Computed values

When a gadolinium atom occupying a gallium lattice site in AlGa3P4 (P-43m) (atomically ordered alloy) is calculated with r2SCAN meta-GGA, the minimum Gd–P interatomic distance in charge state 0 is 2.66 Å and the distance of the Gd atom from the lattice site, charge 0 is 0.05 Å.